Calculated properties

DFT-LDA run on tetragonal ZrO2:Lu,Ta (P42/nmc, 3.12% Lu and 3.12% Ta relative to all cations), fully relaxed Zr30LuTaO64 supercell, one special quasi-random structure (remark: not checked against measurements) finished: ε∞ (mean) = 5.59
DFT-LDA run on P42/nmc-phase Hf0.5Zr0.5O2 whose cation sites are 3.12% Ba and whose O sites are 1.56% vacant, the vacancies compensating the dopant, in-plane lattice fixed to the polar phase's (111) plane at +1% biaxial strain, most stable orientation of this phase, one Zr16Hf15BaO63 special quasirandom structure (remark: not checked against measurements; the tetragonal cell is distorted, and is tetragonal only on average) finished: ε∞ (mean) = 5.35